Relaxed structures from a DFT study of these cases:
- N on Si's site with added H near the interface of SiO2 on Si(001) (model 2)
- N on Si's site near the interface of SiO2 on Si(001) (model 2)

They can include metastable forms and reference structures, such as a clean host or a free molecule. Learned potentials proposed many of the starting structures, and made any amorphous part.

A periodic cell (H6NO84Si166, net moment 1 μB), relaxed in r2SCAN:
257
Lattice="12.1738 0 0 0 12.1738 0 0.0833 -0.0539 29.9199" pbc="T T T"
H 12.125 8.155 0.066
Si 9.072 6.918 0.224
Si 7.038 10.713 0.56
Si 4.115 5.22 0.682
O 7.857 7.892 0.704
Si 0.944 0.381 0.835
O 8.624 5.533 0.932
H 3.532 1.201 1.139
Si 10.069 2.986 1.107
O 3.878 6.769 1.082
Si 11.17 7.725 1.101
Si 4.919 1.722 1.248
Si 0.032 4.074 1.23
O 2.053 11.395 1.166
Si 10.922 11.612 1.273
O 2.99 9.065 1.897
Si 7.335 8.809 1.979
Si 6.148 0.004 2.241
Si 1.138 2.312 2.312
Si 8.742 4.568 2.254
Si 4.743 3.728 2.386
Si 3.548 7.62 2.437
Si 9.934 1.122 2.49
Si 12.064 6.042 2.477
Si 11.003 9.62 2.478
Si 2.516 10.526 2.473
Si 5.59 7.973 3.537
Si 7.945 0.624 3.641
Si 6.742 4.251 3.552
Si 2.962 2.977 3.696
Si 1.803 6.643 3.725
Si 9.064 9.146 3.665
Si 4.35 11.438 3.652
Si 10.287 5.435 3.842
Si 0.641 10.178 3.845
Si 11.653 1.791 3.894
Si 6.131 6.102 4.924
Si 3.684 1.126 4.98
Si 7.328 2.445 4.987
Si 8.503 10.965 5.034
Si 2.399 4.808 5.076
Si 9.688 7.308 5.109
Si 4.921 9.65 5.079
Si 0.049 12.068 5.128
Si 10.983 3.638 5.184
Si 1.228 8.39 5.196
Si 5.506 1.786 6.335
Si 4.292 5.45 6.344
Si 1.902 0.506 6.408
Si 9.114 3.014 6.44
Si 7.866 6.681 6.422
Si 6.711 10.332 6.417
Si 10.346 11.513 6.421
Si 0.631 4.243 6.521
Si 11.569 7.828 6.527
Si 3.079 8.992 6.492
Si 6.11 -0.011 7.744
Si 4.91 3.611 7.696
Si 9.757 1.181 7.777
Si 1.261 2.343 7.752
Si 8.494 4.854 7.782
Si 7.284 8.51 7.779
Si 10.948 9.703 7.804
Si 2.486 10.878 7.787
Si 3.636 7.151 7.884
Si 0.059 6.018 7.958
Si 3.127 2.886 9.02
Si 7.932 0.582 9.115
Si 11.61 1.778 9.126
Si 6.671 4.238 9.132
Si 5.465 7.901 9.136
Si 9.104 9.111 9.136
Si 0.627 10.312 9.129
Si 4.306 11.532 9.112
Si 10.311 5.454 9.164
Si 1.887 6.52 9.467
Si 3.708 1.165 10.48
Si 7.346 2.408 10.465
Si 11.105 3.665 10.458
Si 5.929 6.047 10.47
Si 9.665 7.299 10.501
Si 1.201 8.523 10.544
Si 4.859 9.734 10.499
Si 8.527 10.946 10.494
Si 0.039 12.132 10.518
N 2.286 5.318 10.799
Si 0.879 4.493 11.652
Si 3.899 5.515 11.673
Si 5.506 1.82 11.846
Si 9.21 3.012 11.791
Si 7.799 6.71 11.835
Si 6.684 10.382 11.837
Si 1.879 0.606 11.866
Si 11.489 7.968 11.868
Si 3.012 9.228 11.883
Si 10.363 11.526 11.869
Si 1.312 2.569 13.027
Si 4.785 3.716 13.05
Si 8.486 4.843 13.066
Si 12.13 6.11 13.111
Si 3.636 7.361 13.129
Si 9.723 1.175 13.189
Si 7.328 8.608 13.207
Si 6.032 -0.019 13.251
Si 10.957 9.753 13.331
Si 2.423 10.994 13.357
Si 11.631 1.892 14.357
Si 6.665 4.304 14.427
Si 10.264 5.456 14.426
Si 1.768 6.795 14.4
Si 3.08 3.058 14.488
Si 5.49 7.971 14.483
Si 7.871 0.55 14.576
Si 9.112 9.184 14.698
Si 4.269 11.53 14.746
Si 0.586 10.388 14.761
Si 10.959 3.636 15.739
Si 2.533 5.009 15.667
Si 7.351 2.488 15.789
Si 6.332 6.214 15.774
Si 12.152 0.226 15.948
Si 9.392 7.128 15.851
Si 3.661 1.309 15.953
Si 1.133 8.399 15.999
Si 4.844 9.584 16.096
Si 8.475 11.013 16.142
O 7.856 6.641 16.39
Si 0.603 4.497 16.92
Si 4.214 6.05 17.01
Si 9.315 2.65 17.131
Si 11.466 7.299 17.135
Si 10.098 0.324 17.199
Si 5.557 2.015 17.179
Si 1.783 0.933 17.321
Si 3.201 8.244 17.285
Si 6.733 9.973 17.527
O 12.123 5.866 17.575
O 5.317 3.353 18.077
O 6.031 0.867 18.22
H 2.13 11.96 18.198
Si 1.45 3.016 18.485
O 9.107 3.413 18.599
O 11.305 8.039 18.564
Si 4.26 4.421 18.682
O 3.011 8.541 18.895
O 2.881 3.623 19.007
Si 6.011 11.63 18.997
O 9.943 10.189 19.12
Si 7.247 8.423 19.36
Si 10.505 11.689 19.36
O 6.246 7.133 19.497
O 8.806 7.907 19.47
Si 10.233 8.675 19.564
O 4.52 11.413 19.61
O 0.47 2.944 19.774
O 12.069 11.712 19.837
O 4.851 4.956 20.089
Si 8.885 3.236 20.201
O 7.06 11.714 20.235
O 7.88 2 20.452
Si 2.937 8.35 20.503
O 9.645 0.093 20.61
H 6.98 9.241 20.565
Si 5.368 6.376 20.654
O 2.325 0.062 20.804
O 10.298 2.907 20.91
O 1.435 7.934 20.937
Si 8.118 0.494 20.988
O 8.227 4.516 20.953
O 4.068 7.289 21.006
O 10.969 8.71 20.994
Si 3.651 11.301 20.965
Si 11.878 2.771 21.176
O 3.236 9.766 21.205
Si 0.746 12.128 21.167
Si 12.193 7.936 21.725
O 0.145 1.33 21.76
O 11.706 6.401 21.812
O 6.299 5.998 21.935
O 4.558 11.736 22.222
O 0.1 3.871 22.272
Si 7.337 4.792 22.295
O 0.645 10.997 22.291
H 7.945 0.384 22.439
O 6.594 3.413 22.744
Si 12.003 5.302 22.946
O 0.131 8.645 23.187
O 8.253 5.221 23.569
Si 12.227 10.223 23.563
O 1.154 5.778 23.718
Si 4.606 0.01 23.768
O 4.976 1.575 23.756
O 10.712 10.753 23.792
O 10.814 5.308 24.023
Si 6.125 2.641 24.093
O 3.152 11.917 24.427
Si 9.423 4.791 24.613
O 5.716 11.388 24.618
O 9.553 3.178 24.738
O 7.341 1.849 24.83
O 8.21 10.638 24.778
O 0.967 10.511 24.875
O 3.24 5.206 25.018
O 5.613 6.342 24.97
O 6.327 8.869 24.959
Si 9.73 11.095 25.032
O 5.502 3.739 25.09
O 9.672 0.537 25.24
Si 1.654 5.388 25.189
Si 6.73 10.384 25.352
Si 8.841 1.914 25.45
Si 4.746 5.085 25.51
Si 2.394 10.981 25.496
O 0.976 3.961 25.607
Si 6.046 7.594 25.893
O 3.312 9.704 25.882
O 9.189 5.461 26.072
O 1.281 6.603 26.201
O 10.313 10.175 26.227
O 2.923 2.456 26.545
O 7.371 7.242 26.749
O 0.459 1.543 26.834
Si 1.385 2.898 26.769
O 4.846 7.897 26.932
O 2.162 11.751 26.896
O 8.773 2.22 27.035
O 6.671 10.528 26.984
O 4.728 5.138 27.128
H 3.626 2.609 27.187
Si 8.271 6.013 27.285
Si 3.726 8.991 27.287
O 12.015 8.484 27.497
Si 1.092 7.416 27.591
Si 11.131 9.861 27.574
Si 0.91 0.217 27.685
O 7.303 4.794 27.764
O 2.42 8.291 27.931
O 12.015 11.192 27.859
O 5.431 2.893 28.102
O 1.155 3.682 28.148
Si 5.771 4.487 28.163
O 5.515 0.273 28.289
O 4.417 10.041 28.323
Si 5.838 10.844 28.368
O 9.288 0.139 28.514
Si 8.881 1.708 28.549
O 9.147 6.572 28.533
O 0.928 6.264 28.739
O 10.006 9.771 28.763
Si 5.87 1.653 29.066
O 1.283 0.719 29.184
O 7.463 1.808 29.315
Si 1.318 4.772 29.307
O 9.883 2.635 29.414
O 5.498 5.103 29.623
Si 9.4 11.074 29.596
O 2.887 4.703 29.766

A periodic cell (H6NO84Si166, net moment 1 μB), relaxed in r2SCAN:
257
Lattice="12.1738 0 0 0 12.1738 0 0.0833 -0.0539 29.9199" pbc="T T T"
H 12.126 8.187 0.083
Si 9.071 6.951 0.228
Si 7.023 10.744 0.566
Si 4.104 5.251 0.687
O 7.855 7.935 0.687
Si 0.931 0.407 0.841
O 8.607 5.577 0.95
H 3.521 1.228 1.143
Si 10.056 3.009 1.113
O 3.867 6.801 1.084
Si 11.168 7.763 1.119
Si 4.908 1.75 1.25
Si 0.02 4.099 1.237
O 2.035 11.421 1.184
Si 10.901 11.645 1.288
O 2.981 9.1 1.92
Si 7.325 8.838 1.971
Si 6.135 0.039 2.251
Si 1.13 2.337 2.317
Si 8.733 4.593 2.256
Si 4.732 3.756 2.39
Si 3.541 7.649 2.442
Si 9.907 1.153 2.511
Si 12.056 6.068 2.485
Si 11.001 9.662 2.503
Si 2.507 10.562 2.494
Si 5.588 7.999 3.534
Si 6.733 4.272 3.556
Si 7.912 0.664 3.674
Si 2.952 3.005 3.704
Si 1.797 6.672 3.73
Si 9.045 9.178 3.659
Si 4.342 11.483 3.669
Si 10.275 5.458 3.843
Si 11.644 1.812 3.895
Si 0.64 10.232 3.881
Si 6.13 6.125 4.918
Si 3.669 1.167 5.012
Si 7.276 2.486 5.034
Si 8.49 10.99 5.042
Si 2.391 4.836 5.081
Si 9.668 7.338 5.094
Si 4.923 9.685 5.07
Si 10.967 3.653 5.176
Si 1.224 8.422 5.202
Si 0.059 12.131 5.179
Si 4.294 5.482 6.336
Si 5.442 1.857 6.415
Si 9.106 3.028 6.439
Si 7.86 6.702 6.421
Si 6.697 10.364 6.428
Si 10.339 11.53 6.425
Si 1.908 0.597 6.487
Si 0.61 4.261 6.508
Si 11.545 7.853 6.503
Si 3.083 9.045 6.478
Si 6.086 0.023 7.758
Si 9.741 1.187 7.773
Si 4.821 3.701 7.804
Si 8.501 4.869 7.773
Si 3.649 7.198 7.84
Si 7.277 8.531 7.78
Si 10.947 9.713 7.801
Si 2.483 10.914 7.797
Si 1.278 2.458 7.86
Si 0.032 6.04 7.91
Si 7.922 0.587 9.119
Si 11.595 1.753 9.124
Si 6.687 4.261 9.131
Si 5.455 7.933 9.139
Si 9.108 9.109 9.133
Si 0.645 10.262 9.128
Si 4.269 11.632 9.134
Si 10.322 5.439 9.16
Si 2.986 3.282 9.306
Si 1.913 6.447 9.326
Si 3.651 1.302 10.5
Si 7.324 2.407 10.466
Si 11.053 3.612 10.457
N 2.445 4.865 10.455
Si 5.999 6.078 10.469
Si 9.696 7.291 10.489
Si 1.245 8.427 10.514
Si 4.847 9.788 10.492
Si 8.528 10.942 10.49
Si 0.047 12.094 10.512
Si 0.859 4.329 11.582
Si 4.031 5.398 11.617
Si 9.183 2.975 11.797
Si 7.851 6.707 11.838
Si 11.529 7.924 11.845
Si 6.69 10.366 11.834
Si 1.876 0.566 11.873
Si 5.504 1.795 11.857
Si 3.028 9.179 11.862
Si 10.373 11.496 11.863
Si 1.293 2.502 13.047
Si 12.197 6.034 13.027
Si 3.647 7.269 13.047
Si 4.839 3.68 13.078
Si 8.507 4.821 13.065
Si 9.728 1.14 13.19
Si 7.339 8.588 13.2
Si 10.979 9.713 13.311
Si 2.432 10.94 13.342
Si 6.038 12.126 13.251
Si 11.625 1.847 14.381
Si 6.704 4.271 14.445
Si 10.319 5.416 14.386
Si 1.797 6.738 14.353
Si 5.491 7.908 14.442
Si 3.088 3.029 14.471
Si 7.878 0.518 14.575
Si 9.13 9.16 14.683
Si 4.271 11.49 14.735
Si 0.596 10.352 14.751
Si 10.972 3.611 15.742
Si 2.547 4.975 15.659
Si 7.375 2.454 15.796
Si 6.359 6.183 15.764
Si 9.427 7.097 15.815
Si 3.665 1.277 15.939
Si 12.158 0.179 15.961
Si 1.155 8.346 15.95
Si 4.848 9.532 16.066
Si 8.487 10.981 16.136
O 7.891 6.612 16.358
Si 0.615 4.477 16.922
Si 4.233 6.016 16.999
Si 9.33 2.623 17.139
Si 11.488 7.274 17.104
Si 10.104 0.293 17.206
Si 5.565 1.981 17.165
Si 1.792 0.909 17.32
Si 3.208 8.201 17.265
Si 6.737 9.932 17.506
O 12.136 5.847 17.58
O 5.323 3.312 18.071
O 6.039 0.825 18.197
H 2.149 11.941 18.2
Si 1.459 2.996 18.488
O 11.331 8.068 18.506
O 9.113 3.386 18.605
Si 4.274 4.39 18.675
O 3.001 8.511 18.872
O 2.892 3.599 19.006
Si 6.016 11.593 18.981
O 9.922 10.169 19.135
Si 7.277 8.385 19.33
O 8.836 7.856 19.414
Si 10.499 11.664 19.368
O 6.264 7.104 19.48
Si 10.248 8.649 19.529
O 4.528 11.389 19.604
O 0.479 2.937 19.779
O 12.066 11.685 19.838
O 4.872 4.928 20.078
Si 8.89 3.212 20.207
O 7.071 11.685 20.215
O 7.881 1.979 20.46
Si 2.941 8.324 20.482
H 7.04 9.204 20.54
O 9.647 0.075 20.62
Si 5.382 6.354 20.637
O 2.327 0.034 20.793
O 10.304 2.883 20.913
O 1.445 7.905 20.933
Si 8.114 0.467 20.985
O 8.236 4.496 20.958
O 4.077 7.265 20.977
O 10.981 8.668 20.96
Si 3.655 11.277 20.956
Si 11.885 2.754 21.18
O 3.243 9.739 21.185
Si 0.749 12.106 21.162
Si 12.198 7.91 21.715
O 0.156 1.312 21.754
O 11.712 6.375 21.808
O 6.307 5.987 21.925
O 4.551 11.716 22.22
O 0.099 3.849 22.286
Si 7.343 4.783 22.295
O 0.645 10.979 22.29
H 7.925 0.348 22.433
O 6.596 3.408 22.748
Si 12.004 5.284 22.951
O 0.118 8.63 23.174
O 8.254 5.222 23.569
Si 12.222 10.206 23.56
O 4.971 1.569 23.746
O 1.153 5.77 23.72
Si 4.598 0.004 23.763
O 10.71 10.744 23.798
O 10.815 5.302 24.029
Si 6.116 2.637 24.094
O 3.143 11.916 24.423
Si 9.419 4.793 24.618
O 5.708 11.388 24.618
O 9.543 3.179 24.742
O 7.33 1.848 24.839
O 8.205 10.644 24.78
O 0.966 10.491 24.87
O 3.239 5.226 25.03
O 5.622 6.345 24.974
O 6.327 8.874 24.969
Si 9.726 11.097 25.035
O 5.485 3.737 25.083
O 9.668 0.54 25.239
Si 1.652 5.398 25.197
Si 6.725 10.391 25.356
Si 8.833 1.915 25.454
Si 4.747 5.093 25.511
Si 2.386 10.978 25.493
O 0.981 3.97 25.621
Si 6.047 7.598 25.901
O 3.313 9.709 25.883
O 9.185 5.467 26.076
O 1.268 6.616 26.202
O 10.302 10.184 26.237
O 2.919 2.45 26.576
O 0.455 1.554 26.84
Si 1.384 2.907 26.785
O 7.371 7.25 26.76
O 4.844 7.902 26.937
O 2.147 11.75 26.891
O 8.767 2.226 27.038
O 6.665 10.546 26.988
O 4.734 5.148 27.129
H 3.63 2.648 27.196
Si 8.275 6.024 27.294
Si 3.724 8.998 27.289
O 12.007 8.499 27.505
Si 1.083 7.429 27.593
Si 11.121 9.874 27.584
Si 0.904 0.225 27.688
O 7.307 4.808 27.782
O 2.415 8.3 27.931
O 12.004 11.206 27.867
O 5.429 2.913 28.109
O 1.147 3.693 28.161
Si 5.771 4.505 28.173
O 5.5 0.29 28.291
O 4.412 10.051 28.324
Si 5.828 10.863 28.371
O 9.284 0.15 28.517
O 9.155 6.586 28.54
Si 8.874 1.718 28.554
O 0.914 6.28 28.742
O 10 9.786 28.777
Si 5.861 1.668 29.07
O 1.278 0.727 29.187
O 7.456 1.815 29.318
Si 1.307 4.791 29.314
O 9.873 2.647 29.421
O 5.488 5.129 29.628
Si 9.389 11.091 29.606
O 2.877 4.73 29.772

A periodic cell (H6NO84Si166, charge +1), relaxed in r2SCAN:
257
Lattice="12.1738 0 0 0 12.1738 0 0.0833 -0.0539 29.9199" pbc="T T T"
H 12.106 8.183 0.075
Si 9.047 6.946 0.217
Si 7.007 10.741 0.555
Si 4.085 5.242 0.672
O 7.831 7.93 0.676
Si 0.909 0.404 0.831
O 8.577 5.573 0.937
H 3.499 1.218 1.133
Si 10.037 3.004 1.1
O 3.841 6.791 1.076
Si 11.144 7.756 1.105
Si 4.887 1.739 1.238
Si 12.175 4.095 1.225
O 2.015 11.419 1.177
Si 10.879 11.64 1.281
O 2.959 9.095 1.91
Si 7.299 8.837 1.953
Si 6.113 0.029 2.244
Si 8.706 4.585 2.236
Si 1.106 2.332 2.306
Si 4.709 3.746 2.376
Si 3.516 7.643 2.428
Si 9.877 1.148 2.5
Si 12.031 6.064 2.473
Si 10.976 9.653 2.49
Si 2.484 10.557 2.482
Si 6.708 4.263 3.541
Si 5.563 7.997 3.519
Si 9.015 9.175 3.64
Si 7.882 0.662 3.67
Si 2.93 2.996 3.691
Si 1.772 6.667 3.718
Si 4.32 11.472 3.665
Si 10.245 5.453 3.822
Si 11.616 1.802 3.878
Si 0.617 10.219 3.864
Si 6.105 6.12 4.894
Si 3.645 1.16 5.002
Si 7.24 2.485 5.03
Si 8.462 10.982 5.029
Si 10.931 3.644 5.148
Si 2.363 4.827 5.064
Si 9.629 7.335 5.067
Si 4.895 9.668 5.068
Si 1.203 8.415 5.193
Si 0.027 12.114 5.154
Si 4.272 5.479 6.311
Si 5.403 1.864 6.422
Si 9.078 3.02 6.423
Si 7.827 6.701 6.402
Si 6.67 10.363 6.418
Si 10.314 11.516 6.41
Si 1.878 0.565 6.454
Si 0.572 4.247 6.476
Si 11.501 7.858 6.465
Si 3.059 9.024 6.49
Si 6.062 0.025 7.749
Si 8.464 4.864 7.749
Si 9.711 1.173 7.751
Si 1.223 2.416 7.801
Si 4.764 3.722 7.812
Si 12.141 6.04 7.849
Si 3.625 7.158 7.849
Si 7.258 8.532 7.766
Si 10.929 9.704 7.79
Si 2.466 10.905 7.793
Si 7.903 0.58 9.106
Si 11.565 1.721 9.099
Si 6.664 4.244 9.12
Si 10.287 5.426 9.135
Si 5.43 7.96 9.131
Si 9.092 9.107 9.125
Si 0.64 10.227 9.121
Si 4.243 11.664 9.127
Si 2.854 3.313 9.27
Si 1.838 6.35 9.287
N 2.124 4.753 10.223
Si 10.993 3.581 10.424
Si 6.135 6.136 10.431
Si 3.613 1.346 10.5
Si 7.314 2.402 10.458
Si 9.73 7.297 10.472
Si 1.26 8.377 10.51
Si 4.849 9.821 10.487
Si 8.528 10.946 10.483
Si 0.043 12.072 10.5
Si 0.824 4.308 11.477
Si 5.502 1.793 11.841
Si 9.164 2.964 11.795
Si 11.546 7.934 11.849
Si 3.037 9.196 11.845
Si 6.697 10.38 11.833
Si 1.867 0.56 11.867
Si 7.937 6.736 11.884
Si 10.374 11.496 11.858
Si 4.54 5.577 11.999
Si 1.309 2.519 13.011
Si 0.062 6.031 12.989
Si 8.543 4.816 13.08
Si 9.742 1.142 13.19
Si 4.941 3.617 13.195
Si 3.688 7.395 13.166
Si 7.371 8.621 13.213
Si 10.994 9.723 13.311
Si 2.439 10.946 13.34
Si 6.048 12.135 13.256
Si 11.648 1.863 14.368
Si 10.371 5.417 14.382
Si 1.811 6.728 14.365
Si 3.084 3.046 14.479
Si 6.798 4.269 14.528
Si 5.566 7.97 14.523
Si 7.899 0.519 14.58
Si 9.162 9.174 14.701
Si 4.281 11.5 14.738
Si 0.611 10.358 14.751
Si 11.004 3.614 15.748
Si 2.576 4.986 15.679
Si 7.423 2.431 15.846
Si 6.399 6.198 15.809
Si 9.467 7.103 15.817
Si 3.675 1.287 15.938
Si 12.183 0.192 15.953
Si 1.173 8.352 15.951
Si 4.87 9.58 16.123
Si 8.51 10.993 16.151
O 7.942 6.614 16.38
Si 0.641 4.481 16.937
Si 4.258 6.033 17.022
Si 11.516 7.281 17.114
Si 10.14 0.296 17.214
Si 5.575 1.986 17.179
Si 9.381 2.627 17.167
Si 1.809 0.914 17.327
Si 3.223 8.215 17.283
Si 6.771 9.958 17.541
O 12.162 5.853 17.587
O 5.338 3.337 18.051
O 6.004 0.836 18.231
H 2.169 11.936 18.193
Si 1.478 2.997 18.505
O 11.345 8.079 18.506
O 9.16 3.405 18.616
Si 4.291 4.396 18.689
O 2.993 8.508 18.883
O 2.914 3.597 19.015
Si 6.021 11.604 19.017
O 9.93 10.171 19.135
O 8.852 7.855 19.413
Si 7.297 8.39 19.355
Si 10.515 11.661 19.378
O 6.271 7.121 19.49
Si 10.261 8.652 19.536
O 4.536 11.354 19.619
O 0.489 2.937 19.783
O 12.08 11.684 19.841
O 4.9 4.929 20.084
Si 8.913 3.226 20.219
O 7.071 11.706 20.248
O 7.9 1.99 20.44
Si 2.938 8.315 20.498
O 9.656 0.081 20.617
Si 5.395 6.36 20.649
H 7.073 9.212 20.566
O 2.337 0.025 20.794
O 10.32 2.884 20.93
O 1.444 7.887 20.94
Si 8.131 0.49 20.997
O 8.251 4.505 20.963
O 4.08 7.258 20.978
O 10.992 8.673 20.964
Si 3.658 11.262 20.974
Si 11.901 2.754 21.193
O 3.236 9.727 21.203
Si 0.761 12.101 21.171
Si 12.199 7.904 21.727
O 0.172 1.31 21.758
O 11.7 6.373 21.812
O 6.323 5.997 21.931
O 4.556 11.705 22.23
O 0.122 3.852 22.288
Si 7.352 4.785 22.302
O 0.648 10.972 22.293
H 7.957 0.391 22.448
O 6.598 3.409 22.739
Si 12.007 5.285 22.956
O 0.12 8.627 23.181
O 8.258 5.219 23.576
Si 12.219 10.204 23.565
O 4.968 1.571 23.736
O 1.154 5.783 23.719
Si 4.596 0.007 23.772
O 10.706 10.741 23.793
O 10.819 5.291 24.033
Si 6.116 2.637 24.086
O 3.138 11.92 24.425
Si 9.424 4.784 24.623
O 5.703 11.395 24.632
O 9.545 3.17 24.742
O 7.329 1.843 24.824
O 8.199 10.64 24.773
O 0.96 10.495 24.875
O 3.235 5.213 25.023
O 5.611 6.345 24.963
O 6.318 8.875 24.963
Si 9.72 11.091 25.03
O 5.489 3.737 25.078
O 9.664 0.533 25.239
Si 1.65 5.396 25.194
Si 8.828 1.908 25.448
Si 6.721 10.389 25.355
Si 4.744 5.089 25.503
Si 2.382 10.98 25.496
O 0.972 3.968 25.608
Si 6.039 7.596 25.892
O 3.307 9.71 25.882
O 9.187 5.455 26.081
O 1.27 6.608 26.205
O 10.295 10.174 26.23
O 2.905 2.45 26.575
O 7.365 7.243 26.746
O 0.441 1.55 26.829
Si 1.367 2.905 26.773
O 4.838 7.898 26.932
O 2.14 11.75 26.895
O 8.748 2.219 27.032
O 6.665 10.538 26.988
O 4.73 5.146 27.121
H 3.612 2.648 27.198
Si 8.267 6.019 27.287
Si 3.717 8.993 27.285
O 12.002 8.495 27.502
Si 1.078 7.427 27.591
Si 11.114 9.867 27.577
Si 0.89 0.224 27.681
O 7.301 4.805 27.783
O 2.41 8.296 27.93
O 11.992 11.203 27.863
O 5.42 2.91 28.106
O 1.12 3.693 28.149
Si 5.764 4.503 28.166
O 5.49 0.286 28.281
O 4.405 10.046 28.322
Si 5.818 10.859 28.361
O 9.269 0.142 28.509
Si 8.858 1.71 28.545
O 9.145 6.587 28.533
O 0.904 6.281 28.744
O 9.99 9.778 28.771
Si 5.851 1.663 29.06
O 1.255 0.73 29.183
O 7.444 1.806 29.319
Si 1.291 4.787 29.301
O 9.862 2.637 29.412
O 5.473 5.125 29.623
Si 9.375 11.082 29.593
O 2.86 4.714 29.761
